First-principles data

Within r2SCAN+SOC, the (110) surface of Pd5Zn4Al (space group P4/mmm) (4.4 Å film) (remark: doubtful: it includes the strain energy of another functional's geometry) is found to have a surface energy σ of 1.3 J m-2.

The (0 1 0) face of ZnBaO$_2$ (space group #33) (d$_{slab}$ = 11.0 Å) was studied in HSE06 hybrid DFT, where its surface energy σ equals 0.5 J m-2.

The (0 1 0) face of Zn$_2$CdS$_3$ (space group #9) (d$_{slab}$ = 5.9 Å) was studied in r2SCAN meta-GGA, where its surface energy σ equals 0.5 J m-2.

Within r2SCAN meta-GGA, the (1 0 1) face of W$_2$La$_3$N$_6$ (space group #139) (d$_{slab}$ = 11.7 Å) is found to have a surface energy σ of 1.3 J m-2.

The (11$\bar{2}$0) face of Sc$_2$SbTe (space group #166) (d$_{slab}$ = 4.1 Å) was studied in HISS (remark: doubtful: it includes the strain energy of another functional's geometry), where its surface energy σ equals 0.8 J m-2.

The (0 1 0) face of Ga$_2$In$_3$P$_4$Sb (space group #8) (d$_{slab}$ = 8.2 Å) was studied in HSE06 hybrid DFT, where its surface energy σ equals 0.6 J m-2.

The (1 1 1) face of Zn$_2$Pd$_6$B (space group #225) (d$_{slab}$ = 13.7 Å) was studied in HSE06 hybrid DFT (remark: doubtful: it includes the strain energy of another functional's geometry), where its surface energy σ equals 1.2 J m-2.

Within HSE06 hybrid DFT, the (10$\bar{1}$0) face of MnBa$_3$Sb$_2$O$_6$ (space group #164) (d$_{slab}$ = 15.0 Å) (remark: doubtful: it includes the strain energy of another functional's geometry) is found to have a surface energy σ of 0.6 J m-2.